ZnFeIrO6 [P-31c], (0001) surface, ending in half a plane of Zn over 3 O by DFT-r2SCAN -> surface formation energy 0.65 J m-2
rhombohedral Pt3PdSe8(0001) slab [R-3m, no. 166], terminated by 4 Se over PdPt3 by r2SCAN+rVV10 -> surface formation energy 0.17 J m-2
orthorhombic In5Rh2Ba(010) slab [Immm, no. 71], terminated by 2 In over BaRh2In by DFT-r2SCAN -> surface formation energy 0.89 J m-2
Rb2MnTe2 [Ibam], (010) surface, ending in Rb over Te by r2SCAN+rVV10 -> surface formation energy 0.21 J m-2
monoclinic C32H24N2O8Rh2(001) slab [C2/m, no. 12], terminated by H over C, 2 H, 2 C, 2 C, 2 H, C, H, C, C, 2 H and C2O2 by r2SCAN+rVV10 -> surface formation energy 0.09 J m-2
tetragonal Zn2OS(101) slab [I-42d, no. 122], terminated by a half-occupied layer of Zn over S by DFT-r2SCAN -> surface formation energy 0.87 J m-2
cubic perovskite rubidium cadmium fluoride(210) slab, terminated by a half-occupied layer of RbF over CdF2 by DFT-r2SCAN -> surface formation energy 0.59 J m-2
zircon-type ytterbium orthovanadate(101) slab, terminated by Yb over 2 O by DFT-r2SCAN -> surface formation energy 1.02 J m-2
orthorhombic cadmium sulfate(110) slab [Cmcm, no. 63], terminated by O over S and 2 O by DFT-r2SCAN -> surface formation energy 0.71 J m-2
ScPd2Sn2 [Pmmn], (100) surface, ending in ScPd2Sn2 over ScPd2Sn2 by DFT-r2SCAN -> surface formation energy 1.05 J m-2
B2 AlOs(111) slab, terminated by a half-occupied layer of Os over Al by DFT-r2SCAN -> surface formation energy 2.69 J m-2
tetragonal SnPt5Si(100) slab [P4/mmm, no. 123], terminated by a half-occupied layer of Pt2Sn over Pt3Si by DFT-r2SCAN -> surface formation energy 1.85 J m-2
TbH3 [P-3c1], (10-10) surface, ending in H over TbH2 by DFT-r2SCAN -> surface formation energy 1.14 J m-2
hexagonal SnIrEr(10-10) slab [P-62m, no. 189], terminated by Er over Ir by DFT-r2SCAN -> surface formation energy 1.49 J m-2
MgNiO2 [I41/amd], (001) surface, ending in MgNiO2 over MgNiO2 by r2SCAN+U -> surface formation energy 1.11 J m-2
Y2PtS [Cmcm], (021) surface, ending in Y over Pt by DFT-r2SCAN -> surface formation energy 1.48 J m-2
beta-bismuth niobate(011) slab, terminated by O over O, O and Nb by DFT-r2SCAN -> surface formation energy 0.90 J m-2
GdGaO3 [Pnma], (100) surface, ending in 2 O over Gd by DFT-r2SCAN -> surface formation energy 1.39 J m-2
orthorhombic Al4NiY(010) slab [Cmcm, no. 63], terminated by a half-occupied layer of Al over Al by DFT-r2SCAN -> surface formation energy 1.42 J m-2
rhombohedral PtZnF6(0001) slab [R-3, no. 148], terminated by a half-occupied layer of Zn over 3 F by DFT-r2SCAN -> surface formation energy 0.75 J m-2
monoclinic ZnNiCa2(100) slab [P21/m, no. 11], terminated by Zn over Ca by DFT-r2SCAN -> surface formation energy 0.70 J m-2
HfTiO4 [P-1], (010) surface, ending in O over O and Ti by DFT-r2SCAN -> surface formation energy 1.54 J m-2
α-Sr3(PO4)2 [R-3m], (10-11) surface, ending in half a plane of Sr over Sr and O by DFT-r2SCAN -> surface formation energy 0.88 J m-2
monoclinic AuNd2P2O(20-1) slab [C2/m, no. 12], terminated by Nd over P by DFT-r2SCAN -> surface formation energy 0.94 J m-2
tetragonal lanthanum oxytelluride(101) slab [I4/mmm, no. 139], terminated by La over O by DFT-r2SCAN -> surface formation energy 0.88 J m-2
monoclinic Ni7Fe5(31-2) slab [C2/m, no. 12], terminated by Ni7Fe5 over Ni7Fe5 by DFT-r2SCAN -> surface formation energy 2.23 J m-2
tetragonal Ir4LaB4(100) slab [P42/n, no. 86], terminated by a half-occupied layer of La over Ir by DFT-r2SCAN -> surface formation energy 1.71 J m-2
Sc2GeTe4 [C2/m], (40-1) surface, ending in half a plane of Ge over Te by r2SCAN+rVV10 -> surface formation energy 0.37 J m-2
rhombohedral Ta2Li16ON8(10-14) slab [R-3, no. 148], terminated by Li2N over Li by DFT-r2SCAN -> surface formation energy 1.27 J m-2
monoclinic AlAgSeS(010) slab [Cc, no. 9], terminated by S over Al by DFT-r2SCAN -> surface formation energy 0.51 J m-2
orthorhombic europium digermanide(110) slab [Cmmm, no. 65], terminated by Ge over Eu by DFT-r2SCAN -> surface formation energy 0.76 J m-2
monoclinic AlCs3Ge2O7(061) slab [C2/c, no. 15], terminated by a half-occupied layer of O over AlO (out of CsAlGe2O2), Cs, CsGe2O (out of CsAlGe2O2), a half-occupied layer of O and CsO by DFT-r2SCAN -> surface formation energy 0.40 J m-2